Computed values

crystal & space group & case & theory & remark & result \\
\hline
InAl2BP4 & P3m1 & +1.5% uniaxial strain along [0001] & GFN1-xTB (tight binding) & without LO-TO splitting & highest zone-center phonon 628 cm⁻¹ \\
monoclinic Ti4MoAl3 & Cm, #8 & -1% biaxial strain in the (100) plane & PET-OMAD-S (machine-learned potential) & - & volume 15.6 Å³ per atom \\